Simulation summary

## pristine (-111) facet of m-HfO2, Hf atom (in C6H18HfN3; bonded to 3 N, and to 3 O of the surface) of the adsorbed product of the step Hf(NMe2)4 → Hf(NMe2)3* + NMe2*, surface concentration Γ = 0.76 nm⁻²
HSE06 ΔSCF on r2SCAN+rVV10 geometries results
remark: not checked against measurements; the product may have lower forms; less sure for a transition metal in a compound
Hf 4f7/2 core-level binding energy shift relative to hafnium bonded to 4 nitrogen atoms in gas-phase tetrakis(dimethylamido)hafnium: 0.94 eV